When the gas-phase oxidative addition RhCp + PH3 → RhH(PH2)Cp is calculated with ωB97X-D3(BJ), the Rh partial charge in the first reactant (Hirshfeld scheme) is 0.23 e, the internuclear distance of the reacting P–H bond in the second reactant is 1.42 Å, the P–H Mayer bond order in the second reactant (reacting bond) is 0.98 and the q_Hirshfeld(P) in reactant 2 is 0.02 e.
We ran ωB97X-D3(BJ) on the gas-phase reaction of Rh(acac)(cod) with CH3CH2I to give Rh(C2H5)(acac)(cod)I (acac: acetylacetonate, cod: 1,5-cyclooctadiene) and found that its Rh partial charge in the first reactant (Hirshfeld scheme) is 0.34 e, its internuclear distance of the reacting C–I bond in the second reactant is 2.13 Å, its C–I Mayer bond order in the second reactant (reacting bond) is 1.03 and its Hirshfeld charge of the reacting C atom in the second reactant is -0.08 e.